Simulation summary

formula & space group & system & theory & ⟨d(P–N)⟩ over 4 N neighbors of the defect P [angstrom] & ⟨d(B–N)⟩ over 3 N neighbors of the defect B [angstrom] \\
\hline
β-Si₃N₄ & P6₃/m, no. 176 & complex formed by a substitutional B impurity at the Si site and a substitutional P impurity at the Si site, charge 0, C1 symmetry & HSE06 at r²SCAN's lattice & 1.665 & 1.589 \\